DFT results

NbAgCu4 (F-43m) / DFT (r2SCAN) / calculated band gap 0.0 eV
HfSn2Se6 (C2/m) / DFT (r2SCAN) / calculated band gap 0.5 eV
Mn3Cu (Pmmn), -0.75% uniaxial strain along [001] / PBEsol+DMFT / calculated band gap 0.0 eV
InSb4Se7 (P-3m1) / HSEsol / calculated band gap 0.0 eV
ScAu6Zn (C2/m), atomic ordering with C2/m symmetry / DFT (r2SCAN) / calculated band gap 0.0 eV
Li8AgAuBr6 (Immm) / DFT (r2SCAN) / calculated band gap 1.2 eV
C18H15IF3NO (P1) / DFT (LDA) / calculated band gap 3.3 eV
Co4Pd3Ni2 (C2/m) / DFT (r2SCAN) / calculated band gap 0.0 eV